V_In⁰ (site 3 of 3) in In₅Al₂Sb₇ [P1, #1] (42-atom supercell) was studied in SCAN+rVV10, where its calculated maximum gap around the Fermi energy equals 0.239 eV and its calculated occupied-unoccupied gap equals 0.000 eV.
The (100) facet of K₂CuO₂ [I4/mmm, #139] (7.7 Å thick) was studied in DFT (r2SCAN) (remark: doubtful), where its electronic DOS in a window of about ±0.2 eV centered on the Fermi energy equals 0.549 states/eV per atom.
The (100) facet of Sc₂Zn₂Al [P4/mbm, #127] (13.4 Å thick) was studied in PET-OMAD-S (machine-learned potential), where its γ_surf equals 1.46 J/m².
Within hybrid DFT (HSE06), S_Se in ZrGaSe [P4/nmm, #129] (1/8 substitution) is found to have an electronic DOS in a window of about ±0.4 eV centered on the Fermi energy of 0.327 states/eV per atom.
Within AM05, Hf₃TiN [Pm3̄m, #221] is found to have a calculated bandgap of 0.00 eV.
Within r²SCAN+rVV10, YCu₄Zn₂ [I4/mmm, #139] is found to have an electronic DOS in a window of about ±0.4 eV centered on the Fermi energy of 0.400 states/eV per atom.
The (101) facet of Ti₄TaRu₅ [P4/mmm, #123] (12.0 Å thick) was studied in HISS, where its WF equals 3.67 eV.
Within DFT-PBEsol, the (010) facet of double perovskite Sr₂ScSbO₆ [P2₁/c, #14] (8.5 Å thick) is found to have a γ_surf of 1.36 J/m².
Fe5Ir4 [I4/mmm] was studied in r²SCAN+rVV10 (remark: not the ground state), where its net spin moment equals 1.67 Bohr magnetons per atom.
In₅AlAsP₅ [R3, #146] was studied in PET-OMAD-S (machine-learned potential), where its G_VRH equals 30.02 GPa, its VRH Young's modulus equals 78.05 GPa, its stiffness matrix element C11 equals 107.0 GPa, its stiffness matrix element C12 equals 48.71 GPa, its stiffness matrix element C13 equals 37.58 GPa and its stiffness matrix element C33 equals 124.3 GPa.
Ni_Pd in LaYPd₂ [P4/mmm, #123] (1/16 substitution) was studied in DFT (r2SCAN), where its electronic DOS in a window of about ±0.4 eV centered on the Fermi energy equals 0.735 states/eV per atom.
Al₃Ga₂NP₄ [P1, #1] was studied in DFT (LDA) (remark: doubtful: it includes the strain energy of another functional's geometry), where its E_form equals -0.62 eV per atom.
Within r²SCAN+D3(BJ), Sn substituting for Bi (site 3 of 4) in BiBr [P-1] (1 in 16) is found to have a calculated occupied-unoccupied gap of 0.061 eV.
The (100) facet of NiS₂ [Pnnm, #58] (4.5 Å thick) was studied in hybrid DFT (HSE06) (remark: doubtful: it includes the strain energy of another functional's geometry), where its γ_surf equals 0.54 J/m².
Within vdW-DF-cx, Sr₂TaN₃ [C2/c, #15] is found to have an E_form of -1.57 eV per atom.
Zn_Pt⁰ (site 1 of 3) in Pt₅Zn₃ [Cmmm, #65] (32-atom supercell) was studied in BEEF-vdW, where its electronic DOS in a window of about ±0.4 eV centered on the Fermi energy equals 0.437 states/eV per atom.
The (110) facet of Mg₅AgIn₄ [P4/mmm, #123] (4.6 Å thick) was studied in hybrid DFT (HSE06) (remark: doubtful: it includes the strain energy of another functional's geometry), where its γ_surf equals 0.65 J/m².
A neutral La vacancy (next to 3 As, 2 Bi and 1 Sb) in La4As2SbBi [P2/m] (32-atom cell, from the pure elements) was studied in DFT-PBEsol, where its E_f equals 5.47 eV.
Rh₂Co₃Ni [C2/m, #12] was studied in DFT-PBEsol, where its speed of sound (longitudinal, polycrystalline) equals 6.167 km s⁻¹, its shear sound speed (polycrystalline) equals 3.393 km s⁻¹ and its Debye temperature from elastic wave velocities equals 496.8 K.
Within DFT (r2SCAN), Ti₅Ni₃ [Im3̄m, #229] (remark: doubtful: the average over energy may be far from the value at the Fermi level itself, and can even change the other way) is found to have an electronic DOS in a window of about ±0.4 eV centered on the Fermi energy of 1.441 states/eV per atom.
Within HSE03, Y₂LuScO₆ [P2₁/c, #14] is found to have a calculated direct band gap of 5.816 eV and a hole effective mass mh* harmonically averaged over directions of 0.967 m₀.
An isolated sheet of TiSn₂TaS₈ [P2/m, #10] (2-layer) was studied in rVV10 (remark: doubtful: the cells may differ in a second way, such as a distortion that only some of them made, so their differences needn't come from the stated change), where its WF equals 5.99 eV.
Within r²SCAN+rVV10, the (111) facet of Fr₂WBr₆ [Fm3̄m, #225] (6.2 Å thick) is found to have an electronic DOS in a window of about ±0.2 eV centered on the Fermi energy of 1.464 states/eV per atom.
The (112̄0) facet of YScCSe [R3m, #160] (5.4 Å thick) was studied in DFT (r2SCAN), where its calculated bandgap equals 0.87 eV.